With r2SCAN, we obtain for ErNiGe3 in Cmmm a plasma frequency of 4.20 eV, a rms Fermi velocity of 7.01 ×10⁵ m/s, a resistivity times mean free path of 21.1 ×10⁻¹⁶ Ω m², a lowest plasma frequency of 2.58 eV, a highest plasma frequency of 4.90 eV and a resistivity times mean free path along best axis of 15.6 ×10⁻¹⁶ Ω m².

With r2SCAN+U, we obtain for SrIn₂CrF₈ in P1̄ a bulk over shear modulus of 1.74, a longitudinal sound speed of 3.87 km/s, a transverse sound speed of 2.21 km/s, a mean sound speed of 2.45 km/s, a Debye temperature of 296 K and a minimum lattice thermal conductivity of 0.76 W/(m K).

With r2SCAN, we obtain for Pd2BiAs in R-3m a mean Bader basin volume (Pd) of 18.2 Å³, a mean Bader basin volume (Bi) of 25.6 Å³ and a mean Bader basin volume (As) of 17.5 Å³.

With r2SCAN+rVV10, we obtain for C₁₄H₁₂Cl₆Si₂ in P1̄ a bulk over shear modulus of 2.21, a longitudinal sound speed of 3.13 km/s, a transverse sound speed of 1.66 km/s, a mean sound speed of 1.86 km/s, a Debye temperature of 235 K and a minimum lattice thermal conductivity of 0.65 W/(m K).